First-principles data

crystal	space group	expt.	functional	remark	result
Sc₂AlInO₆	R3, No. 146	-	DFT-PBEsol	-	mean electronic relative permittivity 4.474; long-wavelength refractive index (mean over directions) 2.115; birefringence (extraordinary less ordinary index) -0.059
Cs₃SrPb₂Cl₉	P3̄m1, No. 164	-	DFT-PBEsol	-	mean electronic relative permittivity 3.257; long-wavelength refractive index (mean over directions) 1.805; birefringence (extraordinary less ordinary index) -0.011
AlB₃N₄	P4̄3m, No. 215	-	PBEsol+D3(BJ)	-	mean electronic relative permittivity 4.740
Cs₃Rb₃Cl₃IBr₂	Cmm2, No. 35	-	DFT-PBEsol	-	mean electronic relative permittivity 3.055
Li₂TaNbO₆	Amm2, No. 38	-	DFT (LDA)	-	mean electronic relative permittivity 3.382; long-wavelength refractive index (mean over directions) 1.839
Nb₂SeS₃Br₄	Cm, No. 8	-	PBE+D3(BJ)	doubtful	mean electronic relative permittivity 6.336; long-wavelength refractive index (mean over directions) 2.517
GeSi5	Imm2	-	DFT-PBE	doubtful	mean electronic relative permittivity 13.64; long-wavelength refractive index (mean over directions) 3.693
Tl₃AsSeS₂	Cm, No. 8	-	DFT-PBEsol	doubtful	mean electronic relative permittivity 12.78; long-wavelength refractive index (mean over directions) 3.574
YScF₆	Fm3̄m, No. 225	-	DFT-PBEsol	-	mean electronic relative permittivity 2.104; long-wavelength refractive index (mean over directions) 1.451; birefringence (extraordinary less ordinary index) 0.000
zincblende boron phosphide	F4̄3m, No. 216	electronic permittivity = 8.2 (zinc-blende), refractive index = 3	DFT-r2SCAN	-	mean electronic relative permittivity 8.742; long-wavelength refractive index (mean over directions) 2.957; birefringence (extraordinary less ordinary index) 0.000
MgZnSe₂	R3m, No. 160	-	PBEsol+D3(BJ)	-	mean electronic relative permittivity 6.011
SnGe2N4	P21/m	-	DFT-PBE	doubtful	mean electronic relative permittivity 5.894